DFT results

With r2SCAN+rVV10, we obtain for tricarbonyl(1,3-cyclohexadiene)ruthenium adsorbed on a full inhibitor layer of butanethiol (bound by BuSH → C4H9S* + ½ H2; 5.7 per nm²) on clean (0001) surface of ruthenium (1.57 nm² periodic slab model) a closest approach of the molecule's C to any inhibitor H atom of 2.61 Å, a h(Ru) of the precursor above the uppermost heavy atom of the unperturbed layer of 3.2 Å and an adsorbate net charge from Bader analysis of 0.00 e.